| Formula | Space group | Case | Method | Remark | Highest phonon wavenumber at q = 0 (without LO–TO splitting) [cm-1] |
|---|---|---|---|---|---|
| YSc2N3 | Immm | at 6 GPa | GGA-PBE | without LO-TO splitting | 555 |